Task: estimate the r2SCAN+rVV10 result for a free-standing (101) film of 8 cation layers cut from polar orthorhombic (Pca21) ZrO2 (polar axis c, with 1 × (3 O replaced by 2 N) on each face per 37 Å² cell, faces named by its polarization as cut) (remark: not checked against measurements; the film left that phase as it relaxed, and what it became depends on the search).
Answer: mean cation Bader charge in cation layer 1 (counted from the polarization's positive face) 2.47 e, mean cation Bader charge in cation layer 2 (counted from the polarization's positive face) 2.57 e, mean cation Bader charge in cation layer 3 (counted from the polarization's positive face) 2.67 e, mean cation Bader charge in cation layer 4 (counted from the polarization's positive face) 2.68 e, mean cation Bader charge in cation layer 5 (counted from the polarization's positive face) 2.68 e and mean cation Bader charge in cation layer 6 (counted from the polarization's positive face) 2.66 e

Task: estimate the r2SCAN+rVV10 result for a free-standing (001) film of 6 cation layers cut from monoclinic (P21/c) Hf0.5Zr0.5O2 (Hf and Zr in alternate planes, at +1.5% biaxial strain, bare) (remark: not checked against measurements).
Answer: mean cation Bader charge in cation layer 1 (counted from the face with the higher vacuum level) 2.60 e, mean cation Bader charge in cation layer 2 (counted from the face with the higher vacuum level) 2.66 e, mean cation Bader charge in cation layer 3 (counted from the face with the higher vacuum level) 2.66 e, mean cation Bader charge in cation layer 4 (counted from the face with the higher vacuum level) 2.66 e, mean cation Bader charge in cation layer 5 (counted from the face with the higher vacuum level) 2.66 e and mean cation Bader charge in cation layer 6 (counted from the face with the higher vacuum level) 2.60 e

Q: What does r2SCAN+rVV10 give for a free-standing (101) film of 5 cation layers cut from monoclinic (P21/c) HfO2 (bare) (remark: not checked against measurements)?
A: The mean cation Bader charge in cation layer 1 (counted from the face with the higher vacuum level) is 2.56 e, the mean cation Bader charge in cation layer 2 (counted from the face with the higher vacuum level) is 2.63 e, the mean cation Bader charge in cation layer 3 (counted from the face with the higher vacuum level) is 2.65 e, the mean cation Bader charge in cation layer 4 (counted from the face with the higher vacuum level) is 2.64 e and the mean cation Bader charge in cation layer 5 (counted from the face with the higher vacuum level) is 2.55 e.